1. pristine RuAl (110) facet, Br atom (bonded to 2 Ru and Al of the surface) of reacted HBr (split into Br (on Al and Ru) and H (on Ru)), adsorbed at a surface density of 1.00 × 10¹⁴ per cm²: r2SCAN+rVV10 (remark: other products may be lower) bond length between adsorbate Br and surface Ru 2.58 Å, bond length between adsorbate Br and surface Al 2.72 Å, z coordinate relative to the highest non-hydrogen atom of the slab without adsorbate 2.1 Å